{"formula": "Nb2VO6", "sg": "P42/mnm", "case": "Ti substituting for V, 1 in 4", "xc": "r2SCAN", "remark": "not the ground state", "lattice constant a [Å]": 4.767, "lattice constant c [Å]": 9.075, "mean distance from the doped site to its 6 nearest neighbours [Å]": 2.040, "change in volume per atom [%]": 0.143}